Simulation summary

formula  space group  case  functional  distance from Gd to P (the 4 nearest P) [Å]  stretching force constant between Gd and P (the 4 nearest P) [eV/Å²]
zinc-blende InP  F-43m  Gd on In's site, neutral  PBEsol  2.69  6.5